DFT results

Compound, Symmetry, Case, Theory, Remark, Result
amorphous indium gallium zinc oxide with an atomic ratio of In:Ga:Zn = 3:1:2, -, "Zn atom (bonded to 4 O; 3.90 Å from the defect) at an O vacancy (charge +2; the missing O was bonded to 4 In; nearest metals In at 2.3 Å, In at 2.4 Å, In at 2.5 Å, In at 2.6 Å and Ga at 3.5 Å)", DFT-r2SCAN, "not checked against measurements; a learned potential made the glass; without the cell's charged background, about 0.2 eV higher per unit of positive charge; with the core hole its sign may differ", "Zn 1s binding energy shift in the initial-state approximation, relative to the Zn mean in the pristine film -0.23 eV; initial-state zinc 1s core-electron binding energy minus that of the same atom without the defect 0.14 eV"
"Ta_2/SiO₂(101) (α-cristobalite, 2.4 OSiMe3 nm⁻², 2.4 OH nm⁻²)", -, "most favorable adsorption geometry found, cluster unreacted with the surface", r²SCAN+rVV10, this method missed its lab check; may include a change of the surface itself; an atom lies within the surface; rests on an intact structure that is metastable against reacting with the surface; the flat form isn't level, ΔE per atom relative to bulk metal 5.16 eV; binding energy per atom relative to free atoms (positive = bound) 3.15 eV
amorphous In-Zn oxide (In:Zn = 2:1), -, O vacancy (charge 0), DFT-r2SCAN, not checked against measurements; a learned potential made the glass; with the core hole its sign may differ; some sites may ionize in a larger cell; some sites aren't minima in HSE06; some sites include a lasting rearrangement of the glass, "initial-state O 1s BE shift (avg. over O within 4 Å of the defect vs. same atoms without it, avg. of 23 sites) 0.06 eV; initial-state O 1s binding energy shift (averaged over O atoms within 4 Å of the defect, relative to the same atoms in the defect-free structure, minimum of 23 sites) -0.28 eV; initial-state O 1s BE shift (avg. over O within 4 Å of the defect vs. same atoms without it, max. of 23 sites) 0.38 eV; 1σ of the initial-state O 1s ΔBE across 23 sites (mean over O within 4 Å of the defect, vs. the same atoms without the defect) 0.15 eV"
gas-phase reaction SiCl(CH3)3 + SiF(OSiH3)3 → SiF(CH3)3 + SiCl(OSiH3)3, -, second reactant: a molecular model of a fluoride; surface modeled: silica, ωB97X-D3(BJ), -, S(products) − S(reactants) at 298 K and 1 bar 10.3 J/(mol K)
silicon-rich amorphous SiN:H containing 13 at.% hydrogen (modeled as Si₅₂N₅₆H₁₆), -, "reaction Si-H + H2 → Si-H + H2 of one molecule with one Si-H bond, at a representative 1.46 Å bond, Si site with 1 H, 2 N and 1 Si, departing H bonded to 1 Si", PBE0-D3(BJ) on r²SCAN+rVV10 geometries, not checked against measurements; the glass is a bond-switching model, insertion energy of the intact molecule from the gas phase to a site beside the bond in the empty glass -0.04 eV
hexagonal La2O3, P-3m1, "N on O's site next to Y on La's site, charge 0, spin 1/2, on the O site with 6 La at a mean 2.73 Å, about Cs symmetry, nucleus: N with 1 Y at 2.69 Å, 5 La at 2.71 to 2.87 Å and 2 O at 3.05 Å, part of the defect and with the most spin", r²SCAN on HSE06 geometries, -, C_Q(¹⁴N) 6.07 MHz; spin density integrated over the atom's Voronoi cell 0.883 electrons
ZrO2, Pca21, Li on Zr's site, DFT-HSE06, the host's gap may be too narrow, transition level ε(2+/+) measured from the VBM 0.96 eV; transition level ε(2+/+) measured down from the CBM 4.57 eV; transition level ε(+/−) measured from the VBM 1.28 eV; transition level ε(+/−) measured down from the CBM 4.25 eV
copper on Al sites in the NiAl(110) / Ta-terminated WC-type TaN(0001) coincidence interface, -, "areal solute density 1/1.51 nm⁻², commensurate 13:20 surface cells, θ = 16.1°, ε(TaN) = 1.5%, -0.6%", DFT-r2SCAN, "not checked against measurements; an idealized interface, with no sites tried inside the TaN; the host has moments that may be an artifact; the conductor would break within itself first", "ΔE_FS of a substitutional solute, bulk NiAl site to NiAl fracture surface (negative if bound) 0.13 eV"